{"compound": "Na2Ca3AgAs3", "space_group": "Amm2, No. 38", "method": "HSE06", "computed minimum direct band gap [eV]": 1.15, "volumetric mass density [g cm⁻³]": 3.93, "energy relative to competing phases [meV atom⁻¹]": 2}
{"compound": "CaSnS2", "space_group": "I4_1/amd, No. 141", "method": "HSE06", "computed minimum direct band gap [eV]": 1.03}
{"compound": "silicon difluoride", "space_group": "Pnma, No. 62", "method": "r²SCAN+rVV10", "computed minimum direct band gap [eV]": 2.28}
{"compound": "SbIF2", "space_group": "Amm2, No. 38", "method": "HSE06", "computed minimum direct band gap [eV]": 1.19}
{"compound": "damaraite (Pb3O2(OH)Cl)", "method": "r²SCAN+rVV10", "computed minimum direct band gap [eV]": 2.50}
{"compound": "magnesium orthotellurate", "space_group": "R3, No. 146", "method": "r²SCAN", "computed minimum direct band gap [eV]": 4.04}
{"compound": "ordered Rb0.5Li1.5O", "space_group": "C2/m, No. 12", "method": "HSE06", "computed minimum direct band gap [eV]": 4.76}
{"compound": "BaBeAlI7", "space_group": "P1, No. 1", "method": "HSE06", "computed minimum direct band gap [eV]": 4.07, "computed SOC-corrected band gap [eV]": 3.88}